BP(110) covered by Ga(100) was studied in r2SCAN+rVV10 with HSE06 band edges (remark: this method failed a lab check: a barrier's change between two metals on one substrate), where its Schottky barrier Φn equals 1.42 eV and its Schottky barrier Φp equals 0.53 eV.
V3Sb(100) on a MgF2(110) substrate was studied in r2SCAN+rVV10, where its shortest interatomic distance across the interface equals 2.04 Å and its interface dipole Δ equals -0.37 eV.
Within r2SCAN meta-GGA, a Rh3Te2/AlN(0001) Schottky junction is found to have an interfacial energy of 2.12 J/m^2.
ZrRu(100) on a LiCoO2(10-14) substrate was studied in r2SCAN+rVV10 (remark: this method failed a lab check: work of separation), where its work of separation (WoS) equals 3.79 J/m^2.
Bi2GeTe4(0001) on a hexagonal Si3N4(10-10) substrate was studied in r2SCAN+rVV10, where its work of separation (WoS) equals 0.67 J/m^2, its shortest interatomic distance across the interface equals 2.15 Å and its interface dipole Δ equals -0.85 eV.
Within r2SCAN with HSE06 band edges, Au3Cu on AlGaN2(0001) (remark: this method failed its lab check) is found to have a Schottky barrier Φn of 1.66 eV and a Schottky barrier Φp of 2.52 eV.
Gd3Si5 on AlAs(001) was studied in r2SCAN meta-GGA, where its interfacial energy equals -0.13 J/m^2.
the M′-fergusonite-type YTaO4(−111)/Ni(001) interface was studied in r2SCAN+rVV10 with HSE06 band edges, where its Schottky barrier Φn equals 1.90 eV.
P-3m1 PtTe2(0001) on R-3c AlF3(01-12) was studied in r2SCAN+rVV10 with HSE06 band edges (remark: this method failed a lab check: a barrier's change between two metals on one substrate), where its Schottky barrier Φn equals 2.00 eV and its Schottky barrier Φp equals 8.74 eV.
Within r2SCAN+rVV10, IrO2(100) on an Y3TaO7(100) substrate is found to have a shortest interatomic distance across the interface of 1.87 Å and an interface dipole Δ of 2.40 eV.
LaScO3(100) on an Al(110) substrate was studied in r2SCAN+rVV10 (remark: this method missed its lab check), where its film k-value (static, out-of-plane) equals 27.8.
FeRh(110) on a Co2MnSn(110) substrate was studied in r2SCAN+rVV10, where its work of separation (WoS) equals 4.00 J/m^2, its shortest interatomic distance across the interface equals 2.59 Å and its contact potential across the interface equals 0.33 eV.